Simulation summary

tetragonal ordered Zr0.5Ti0.5N in P4/mmm, biaxial ε∥ = -2.4%, (001) plane | DFT-PBEsol | DOS near EF (about ±0.2 eV) 0.409 states/eV per atom | Fermi velocity averaged over the Fermi surface 7.218 10⁵ m/s
hexagonal Ag4SrCS in P-6m2, lattice parameters set to Na4SrCS values | PBE+D3(BJ) | DOS near EF (about ±0.2 eV) 0.324 states/eV per atom
α-dititanium trioxide, biaxial ε∥ = +2%, (0001) plane | DFT-PBEsol (remark: doubtful) | DOS near EF (about ±0.2 eV) 0.348 states/eV per atom
orthorhombic ordered LiGa0.5Al1.5 in Pmmm | PBE+D3(BJ) | DOS near EF (about ±0.2 eV) 0.329 states/eV per atom
CaHgBiF in P4/nmm, on the lattice of CaCdBiF | optB88-vdW | DOS near EF (about ±0.2 eV) 0.125 states/eV per atom
tetragonal RuNi in P4/mmm, ε = +3% along [100], all other strain components zero | DFT-PBEsol | DOS near EF (about ±0.2 eV) 1.404 states/eV per atom | Fermi velocity averaged over the Fermi surface 3.654 10⁵ m/s | E_strain 13.05 meV per atom | σ (uniaxial, tension positive) 11.25 GPa
half-Heusler NbCoSb | LDA (VWN) | DOS near EF (about ±0.2 eV) 1.459 states/eV per atom | Fermi velocity averaged over the Fermi surface 2.045 10⁵ m/s
cubic Sc3TiN4 in Pm-3m, uniaxial [111] strain of +3% | DFT-r2SCAN (remark: doubtful) | DOS near EF (about ±0.2 eV) 0.167 states/eV per atom
Li2AuSb in F-43m, on the lattice of Li2AgSb | DFT (LDA) | DOS near EF (about ±0.2 eV) 0.091 states/eV per atom
cubic NaWO3 | DFT-PBE (remark: doubtful) | DOS near EF (about ±0.2 eV) 0.198 states/eV per atom
Mn2CoNiSb2 in R3m, at 6 GPa | DFT-PBE | DOS near EF (about ±0.2 eV) 0.336 states/eV per atom | spin polarization near the Fermi level 98.92 % | maximum local spin moment 3.527 μB
In in Im-3m | DFT-PBE | DOS near EF (about ±0.2 eV) 0.495 states/eV per atom | elastic stiffness coefficient c11 35.31 GPa | elastic stiffness coefficient c12 36.81 GPa | elastic stiffness coefficient c44 8.96 GPa
B20 nickel monosilicide | TPSS | DOS near EF (about ±0.2 eV) 0.335 states/eV per atom
tetragonal DyNbS4 in I-4m2, under an applied pressure of 3 GPa | DFT-PBE (remark: doubtful) | DOS near EF (about ±0.2 eV) 2.035 states/eV per atom
Heusler Co2MnSi in Fm-3m, lattice parameters set to Co2MnGa values | DFT-PBE | DOS near EF (about ±0.2 eV) 0.314 states/eV per atom | Fermi velocity averaged over the Fermi surface 5.040 10⁵ m/s | spin polarization near the Fermi level 99.88 % | maximum local spin moment 2.916 μB [experimental value: unstrained Co2MnSi (Heusler, Fm-3m): ordered moment = 3.57 μB (for Mn)]
orthorhombic ordered Li2Sn0.5Si0.5As2 in Amm2 | PBE+D3(BJ) | DOS near EF (about ±0.2 eV) 0.259 states/eV per atom
rhombohedral ordered Zr0.5Hf0.5S2 in R-3m, lattice parameters set to ZrTiS4 values | DFT-PBEsol | DOS near EF (about ±0.2 eV) 0.268 states/eV per atom
rhombohedral Ti2CN in R-3m, biaxial ε∥ = +3%, (0001) plane | WC | DOS near EF (about ±0.2 eV) 0.341 states/eV per atom | Fermi velocity averaged over the Fermi surface 5.677 10⁵ m/s
ScAl2P3 in P-6m2 | DFT-PBE | DOS near EF (about ±0.2 eV) 0.186 states/eV per atom
orthorhombic Ir3AlPb2I2 in Imm2 | r2SCAN+rVV10 | DOS near EF (about ±0.2 eV) 0.464 states/eV per atom
tetragonal WCo2 in I4/mmm | DFT-PBEsol | DOS near EF (about ±0.2 eV) 1.296 states/eV per atom | Fermi velocity averaged over the Fermi surface 2.723 10⁵ m/s | spin polarization near the Fermi level -38.99 % | maximum local spin moment 1.076 μB
tetragonal La2MoSbSe2 in P-4m2, under an applied pressure of 3 GPa | DFT-PBEsol | DOS near EF (about ±0.2 eV) 0.792 states/eV per atom
VW2CN2 in Cm, +1.5% biaxial strain in the (010) plane | DFT-r2SCAN | DOS near EF (about ±0.2 eV) 0.342 states/eV per atom
monoclinic InVTe4 in P2/m | PBE+D3(BJ) | DOS near EF (about ±0.2 eV) 0.763 states/eV per atom | spin polarization near the Fermi level 11.94 % | maximum local spin moment 0.991 μB
orthorhombic ZrTiN in Pmn2_1 | DFT-PBE | DOS near EF (about ±0.2 eV) 0.509 states/eV per atom
NaAgSc2Te2Se2 in P4/mmm, +3.6% shear strain between [110] and [001] | DFT-PBE | DOS near EF (about ±0.2 eV) 0.264 states/eV per atom | E_strain 1.892 meV per atom | shear stress σs 0.695 GPa
tetragonal ordered Si2.5Ge1.5C in I-4m2, biaxial ε∥ = +2%, (001) plane | GFN1-xTB (tight binding) | DOS near EF (about ±0.2 eV) 0.051 states/eV per atom | E_strain 7.394 meV per atom | average in-plane normal stress (+ tensile, − compressive) 3.460 GPa
tetragonal Cu3Se2 in P4mm | DFT (LDA) | DOS near EF (about ±0.2 eV) 0.502 states/eV per atom
IrAs in P63/mmc, on the lattice of CoAs | WC | DOS near EF (about ±0.2 eV) 0.413 states/eV per atom | Fermi velocity averaged over the Fermi surface 8.319 10⁵ m/s
hexagonal ordered VSe0.5S0.5 in P-6m2 | DFT-PBE | DOS near EF (about ±0.2 eV) 0.860 states/eV per atom | Fermi velocity averaged over the Fermi surface 3.053 10⁵ m/s
tetragonal K4Cd2CS2 in P4/mmm, under an applied pressure of 1 GPa | DFT-r2SCAN | DOS near EF (about ±0.2 eV) 0.451 states/eV per atom
Au2CuSn in P-6m2 | DFT-PBE | DOS near EF (about ±0.2 eV) 0.346 states/eV per atom | Fermi velocity averaged over the Fermi surface 9.334 10⁵ m/s